GaS (space group Fm-3m), on the lattice of GaSe | PET-MAD-S 1.6 (machine-learned potential) | K_0 31 GPa; vs experiment: unstrained GaS (P63/mmc): bulk modulus = 37 GPa
HgZnSeTe (space group P3m1) | SevenNet-0 (machine-learned potential) | K_0 41 GPa
rhombohedral CoGeO3 (cobalt metagermanate) (space group R32) | rigid-ion Morse (force field) | K_0 187 GPa
IrCu4 (space group Immm) | SevenNet-l3i5 (machine-learned potential) | K_0 197 GPa
cubic LuNiZn4 (space group F-43m) | DFT-PBEsol | K_0 108 GPa
ZrRuFeSn (space group F-43m), on the lattice of ZrRuFeGe | optPBE-vdW | K_0 270 GPa
hexagonal FePdNi6 (space group P-6m2) | PET-OMat-S (machine-learned potential) | K_0 181 GPa
CuSnZn2O4 (space group P2/m) | MACE-MPA-0 (machine-learned potential) | K_0 118 GPa
trigonal Mo2SSeTe2 (space group P3m1) | rev-vdW-DF2 | K_0 46 GPa
tetragonal Pd8Ag (space group I4/mmm) | DFT-PBEsol | K_0 193 GPa
cubic V6CoPd (space group Pm-3) | SevenNet-l3i5 (machine-learned potential) | K_0 217 GPa
SrAg5 (space group F-43m) | DFT-r2SCAN | K_0 70 GPa
cubic VReFe4 (space group F-43m) | DFT-PBEsol | K_0 283 GPa
orthorhombic Zr3Se (space group Cmcm), at the lattice parameters of Ti3Se | DFT-r2SCAN | K_0 260 GPa
rhombohedral AgCl (silver chloride) (space group R3m) | MACE-MPA-0 (machine-learned potential) | K_0 31 GPa; vs experiment: AgCl (Fm-3m): bulk modulus = 44 GPa
hexagonal ordered Si0.5Ge0.5 (space group P63mc) | GFN1-xTB (tight binding) | K_0 76 GPa
tetragonal Ta4Ru5Al (space group P4/mmm) | PET-OMat-S (machine-learned potential) | K_0 233 GPa
monoclinic La3Al15Ge5O37 (space group Cc) | MACE-MPA-0 (machine-learned potential) | K_0 120 GPa
rhombohedral La2ScTe (space group R-3m) | SevenNet-l3i5 (machine-learned potential) | K_0 35 GPa
rhombohedral In4GaAs4Sb (space group R3m) | PET-OMAD-S (machine-learned potential) | K_0 53 GPa
cubic Cr3Si (trichromium silicide) (space group Fm-3m) | DFT (LDA) | K_0 257 GPa
monoclinic Pt3Ag2Cu2 (space group C2/m) | MACE-MPA-0 (machine-learned potential) | K_0 144 GPa
Ti2SiSbTe2 (space group P-4m2), on the lattice of Ti2SiAsTe2 | rVV10 | K_0 68 GPa
tetragonal Mn4Co3Pd (space group P4/mmm) | PET-OMat-S (machine-learned potential) | K_0 194 GPa
Sr2AuCuP2 (space group P-6m2), on the lattice of Sr2NiCuP2 | DFT-HSE06 | K_0 105 GPa
monoclinic ScAg2AsS4 (space group P2/m) | PET-MAD-S 1.6+D3(BJ) (machine-learned potential) | K_0 78 GPa
cubic CaNbO3 | PET-OMat-S (machine-learned potential) | K_0 176 GPa
orthorhombic LaFeIrSi2 (space group F222), F222 ordered phase | PET-OMat-S (machine-learned potential) | K_0 127 GPa
cubic Cs2MnFeC6N6 (space group Fm-3m) | SevenNet-0 (machine-learned potential) | K_0 77 GPa
tetragonal Y4AlS3 (space group I4/mmm) | DFT-r2SCAN | K_0 79 GPa
tetragonal MgZrAg (space group P4/nmm) | DFT-PBEsol | K_0 74 GPa
orthorhombic NbCo6Al5 (space group Cmmm) | SevenNet-l3i5 (machine-learned potential) | K_0 175 GPa